Calculated properties

At the transition-state theory on optB88-vdW//r²SCAN+rVV10 level, the reaction [C6H6N]* + Hf(NO3)4 → NO3* + [C6H6N]Hf(NO3)3 at a full inhibitor layer of aniline (bound by aniline + OH* → C6H6N* + H2O; 4.2 per nm²) on OH-terminated amorphous HfO2 (6.7 OH nm⁻²) (supercell area 1.19 nm², p_gas = 10 Pa) (remark: not checked against measurements; from a constrained structure, not a true saddle; one patch of a glass that a learned potential made; the true top may be higher; with estimated vibrations) shows a log10 of the rate constant of the reaction from the adsorbed state in s⁻¹ (250 °C) of -4.0, a log10 of the reverse rate constant in s⁻¹ (250 °C) of -4.2 and a log10 of the reaction probability per collision (250 °C) of -16.1.
According to transition-state theory on ωB97M-V//r²SCAN+rVV10, the reaction OH* + Si(nBu)(OH)3 → C4H11O3Si* + H2O (Si(nBu)(OH)3 = butyltrihydroxysilane) on methylated amorphous SiO2 (a model of SiOCH), with 2.8 Si-CH3 and 1.4 OH per nm² (1.45 nm² cell, gas at 10 Pa) (remark: r2SCAN+rVV10 missed its lab check on sticking probabilities; one patch of a glass that a learned potential made; the slab may have a lower form) has a log10 of the rate constant of the reaction from the adsorbed state in s⁻¹ (250 °C) of -2.3.
At the transition-state theory on rev-vdW-DF2//r²SCAN+rVV10 level, the reaction [C5H14NSi]* + HfCpCl3 → Cl* + [C5H14NSi]Hf(C5H5)Cl2* (HfCpCl3 = trichloro(cyclopentadienyl)hafnium) at a full inhibitor layer of (dimethylamino)trimethylsilane (bound by SiMe3(NMe2) → SiC5H14N* + ½ H2; 1.9 per nm²) on bare (0001) face of ruthenium (supercell area 1.57 nm², p_gas = 10 Pa) (remark: not checked against measurements; an unconfirmed saddle; with estimated vibrations) shows a log10 of the rate constant of the reaction from the adsorbed state in s⁻¹ (250 °C) of -0.1.
According to transition-state theory on rev-vdW-DF2//r²SCAN+rVV10, the reaction HfCl4 → HfCl3* + Cl* at a full inhibitor layer of butanethiol (bound by BuSH → C4H9S* + ½ H2; 5.3 per nm²) on W(110), with half a layer of O in threefold hollows (2×1) (1.70 nm² cell, gas at 10 Pa) (remark: not checked against measurements; from a constrained structure, not a true saddle; with estimated vibrations) has a log10 of the rate constant of the reaction from the adsorbed state in s⁻¹ (250 °C) of -34.7.